Simulation summary

Q: What does r2SCAN give for substitutional Co on the Nb site in a-Nb2O5 (E_F = E_VBM, μ_Co = E(fcc Co), μ_Nb = E(bcc Nb), energies per atom, average over sites) (remark: the same calculation in HSE06 failed its lab check; a learned potential made the glass)?
A: The formation energy of the -2 charge state is 10.55 eV, the formation energy of the -3 charge state is 12.54 eV and the formation energy of the -4 charge state is 15.83 eV.

Task: estimate the r2SCAN result for the Pt interstitial in a-ZrO2 (site average, E_F = E_v, relative to fcc Pt metal) (remark: the same calculation in HSE06 failed its lab check; a learned potential made the glass).
Answer: formation energy of the +3 charge state -2.06 eV, formation energy of the +2 charge state -1.64 eV, formation energy of the +1 charge state 0.76 eV, formation energy of the 0 charge state 2.35 eV and formation energy of the -1 charge state 5.99 eV